Computed values

Ni3RhGe4 (Pm) was studied in DFT (r2SCAN), where its ρλ product along the least favorable axis equals 34.2 ×10⁻¹⁶ Ω m².
Within r²SCAN+rVV10, monoclinic Sr6As2PCl3 (C2/m) is found to have a 4s-projected electron count per As site in the occupied bands of 1.8, an occupied As 4s band centre relative to the VBM of -8.74 eV, a 4p-projected electron count per As site in the occupied bands of 5.0, an occupied As 4p band centre relative to the VBM of -0.62 eV, a 3p-projected electron count per P site in the occupied bands of 5.0 and an occupied P 3p band centre relative to the VBM of -0.74 eV.